DFT results

Ca₂B₆O₁₁ (P2₁/c), (001) surface, terminated by BO (out of BO₂) over B, O (out of BO₂), O, BO, BO, CaO₂, 2 O, BO, Ca, BO, BO, Ca, BO, 2 O, CaO₂, BO, BO, O and BO₂, from the bulk band edges by HSE06 => EA 1.14 eV
CaAgSb (Pnma), (100) surface, terminated by Ca over Ag, from the bulk band edges by HSE06 (remark: The ionisation energy lies outside the usual range, so it may be wrong) => EA 1.49 eV
Mg₂MnTe₃ (Cc), (010) surface, terminated by MgMnTe₂ over Mg₂Te₂, from the bulk band edges by HSE06 => EA 3.04 eV
In2AlAs3 (I-4m2), (116) surface, ending in In2AlAs3 over In2AlAs3, from the bulk band edges by HSE06 => EA 4.20 eV
ordered Cd₀.₂₅Zn₀.₇₅Se (Amm2), (010) surface, terminated by Se over 2 Zn, from the bulk band edges by HSE06 => EA 4.18 eV
ordered Hg₀.₅Zn₀.₅Se (Pna2₁), (110) surface, terminated by HgSe over HgSe, from the bulk band edges by r²SCAN+rVV10 => EA 5.08 eV
AgRuF₆ (R3̄), (101̄4) surface, terminated by F over F, from the bulk band edges by r²SCAN => EA 6.82 eV
alpha-SnWO₄, (100) surface, terminated by 2 O over 2 O and W, from the bulk band edges by HSE06 => EA 4.13 eV